DFT results

We ran r2SCAN on Si substituting for P in HfPN3 (space group Amm2) (1 in 6) and found that its substitution energy is -0.25 eV.

We ran PBEsol on Mo substituting for Nb (MoNb) (3-fold site) in tantalum niobium carbide Ta2Nb2C3 (space group R3m, no. 160) (substituted fraction x = 1/8) and found that its substitution energy is 0.73 eV.

When Ga substituting for Sn in Si2GeSn (space group R3m) (1 in 7) is calculated with PET-OMAD-S (machine-learned potential), the substitution energy is -0.22 eV.

We ran PBEsol on Sn substituting for Ge (SnGe) in manganese metagermanate ilmenite (substituted fraction x = 1/8) and found that its substitution energy is 0.52 eV.

We ran r2SCAN on O substituting for C (OC) in Mo3CP2 (space group R32, no. 155) (substituted fraction x = 1/4) and found that its substitution energy is -1.26 eV.

We ran PBE on Mg substituting for Fe (MgFe) in lithium niobate-type TiFeO3 (substituted fraction x = 1/8) and found that its substitution energy is -3.62 eV.

When Ge substituting for Al (GeAl) (site 1 of 3) in gallium aluminum phosphide GaAl2P3 (space group C222, no. 21) (substituted fraction x = 1/8) is calculated with PBE (remark: doubtful: it includes the strain energy of another functional's geometry), the substitution energy is 1.95 eV.

We ran PET-MAD-S 1.6 (machine-learned potential) on P substituting for S (PS) in Pt2SSe3 (space group P3m1, no. 156) (substituted fraction x = 1/4) (remark: doubtful: it includes the strain energy of another functional's geometry) and found that its substitution energy is 0.34 eV.

We ran PBE on As substituting for Sb (AsSb) in lanthanum antimonide La5Sb3 (space group P6_3/mcm, no. 193) (substituted fraction x = 1/12) and found that its substitution energy is -0.14 eV.

When Zn substituting for In (ZnIn) in ScInSi2O7 (space group C2, no. 5) (substituted fraction x = 1/4) is calculated with r2SCAN (remark: doubtful: it includes the strain energy of another functional's geometry), the substitution energy is 3.19 eV.

When As substituting for Se in BeSe (space group P63mc) (under -3% of biaxial strain in the (0001) plane, 1 in 18) is calculated with SevenNet-l3i5 (machine-learned potential), the substitution energy is 1.63 eV.

We ran WC on P substituting for C in ZrNbCN (space group P4/mmm) (under +3.6% of biaxial strain in the (001) plane (on the ordered crystal's own axes), 1 in 8) (remark: doubtful: it includes the strain energy of another functional's geometry) and found that its substitution energy is 0.42 eV.

When Bi substituting for Sb (BiSb) (next to 6 Te) in GeSb2STe3 (space group R3m, no. 160) (substituted fraction x = 1/8) is calculated with rev-vdW-DF2, the substitution energy is -0.18 eV.

When As substituting for S (AsS) in 2H-tantalum disulphide (substituted fraction x = 1/16) is calculated with SevenNet-0 (machine-learned potential) (remark: doubtful: it includes the strain energy of another functional's geometry), the substitution energy is 1.25 eV.

When In substituting for Ge (InGe) in GeSb2Te4 (GST-124) (space group R3m, no. 160) (substituted fraction x = 1/4) is calculated with PBE (remark: doubtful: it includes the strain energy of another functional's geometry), the substitution energy is -0.30 eV.

We ran LDA on As substituting for Ge (AsGe) in Si4GeSn3 (space group Cm, no. 8) (substituted fraction x = 1/4) (remark: doubtful: it includes the strain energy of another functional's geometry) and found that its substitution energy is 0.44 eV.

When Ge substituting for P (GeP) in InGaPAs (space group R3m, no. 160) (substituted fraction x = 1/7) is calculated with SevenNet-l3i5 (machine-learned potential), the substitution energy is 0.92 eV.

When Br substituting for S (BrS) in alpha-stannous sulfide (space group Pnma, no. 62) (biaxial ε_∥ = +2.4% on (100), doping level 1/16) is calculated with rVV10 (remark: doubtful), the substitution energy is 0.25 eV.

When Ag substituting for Mg (AgMg) in Mg-Al compound Mg2Al5 (space group I4/mmm, no. 139) (substituted fraction x = 1/10) is calculated with PBEsol, the substitution energy is -0.17 eV.

When F substituting for N (FN) (next to 6 Ti) in Ti3HfCN3 (space group P4/mmm, no. 123) (substituted fraction x = 1/12) is calculated with PBE, the substitution energy is -1.55 eV.

We ran MACE-MPA-0 (machine-learned potential) on In substituting for Mo (InMo) (next to 6 Se) in NbMoSSe3 (space group P3m1, no. 156) (substituted fraction x = 1/6) (remark: doubtful: it includes the strain energy of another functional's geometry) and found that its substitution energy is 3.29 eV.

We ran PBE on Hg substituting for In (HgIn) in a sheet of InTe (indium(II) telluride) (substituted fraction x = 1/18) (remark: doubtful: it includes the strain energy of another functional's geometry) and found that its substitution energy is 0.89 eV.

We ran revPBE on As on a lattice site (AsSi) in elemental silicon-II (substituted fraction x = 1/32) (remark: doubtful: it includes the strain energy of another functional's geometry) and found that its substitution energy is 0.35 eV.

We ran r2SCAN on N substituting for C (NC) (site 1 of 5) in SiC (carborundum) (space group P3m1, no. 156) (substituted fraction x = 1/20) and found that its substitution energy is 0.01 eV.

We ran rSCAN on Te substituting for Br (TeBr) (site 3 of 3) in Cs2ZnBr4 (caesium tetrabromozincate) (space group Pnma, no. 62) (substituted fraction x = 1/16) (remark: doubtful: it includes the strain energy of another functional's geometry) and found that its substitution energy is 2.64 eV.

When Sb substituting for Se (SbSe) (next to 3 Mo) in Mo3WS4Se4 (space group R3m, no. 160) (substituted fraction x = 1/8) is calculated with PBE+D3(BJ), the substitution energy is 1.86 eV.

When Ge substituting for Ga (GeGa) in Li-Au-Ga compound Li2AuGa (space group F-43m, no. 216) (substituted fraction x = 1/8) is calculated with MACE-MPA-0 (machine-learned potential), the substitution energy is 0.10 eV.

We ran PET-MAD-S 1.6 (machine-learned potential) on S substituting for N (SN) in Ga2NAs (space group R3m, no. 160) (substituted fraction x = 1/7) and found that its substitution energy is -1.47 eV.

We ran PBEsol on Fe substituting for Ni (FeNi) in Ni-Cu-Zn compound NiCuZn2 (space group Pmmm, no. 47) (biaxial ε_∥ = -2.4% on (010) ≡ {001}_tet, doping level 1/8) (remark: doubtful: it includes the strain energy of another functional's geometry) and found that its substitution energy is 0.87 eV.

When As substituting for Ge (AsGe) (site 4 of 6) in Ge6Si (space group C2/m, no. 12) (substituted fraction x = 1/36) is calculated with LDA (remark: doubtful: it includes the strain energy of another functional's geometry), the substitution energy is 0.51 eV.

We ran PBEsol on Au substituting for Pt (AuPt) in NiAs-type PtSn (space group P6_3/mmc, no. 194) (substituted fraction x = 1/16) and found that its substitution energy is 0.92 eV.

When B substituting for C (BC) in Nb4C2PS (space group P-6m2, no. 187) (biaxial ε_∥ = +2.4% on (0001), doping level 1/8) is calculated with PBE, the substitution energy is -0.31 eV.